When an In atom (neighbours O at 2.10, 2.20, 2.23, 2.24 and 2.41 Å; H at 1.80 Å; nearest metal Zn at 3.09 Å; 1.8 Å from the defect) at an O vacancy holding one H (charge -1; as H on metal; the missing O was bonded to 3 In and 1 Ga; nearest metals Ga at 1.5 Å, Zn at 1.9 Å, Ga at 2.2 Å, Zn at 3.2 Å and Ga at 3.3 Å) in amorphous-phase InGaZnO4 is calculated with LAK on r2SCAN geometries (remark: such values missed their lab check, which had only other elements; a learned potential made the glass; metals trap two of the electrons, and in HSE06 such forms are almost never as stable as charge +1), the quadrupole coupling C_Q of ¹¹⁵In is -291 MHz and the field-gradient asymmetry η is 0.72. When the Al_Si–Cu_i complex in alpha-quartz silica (charge +1, spin 1/2, about C1 symmetry, nucleus: O with 1 Si at 1.64 Å, 1 Al at 1.81 Å and 1 Cu at 1.86 Å, 1.86 Å from the atom with the most spin) is calculated with HSE06, the net p spin on the atom (in its PAW sphere) is 0.061 electrons.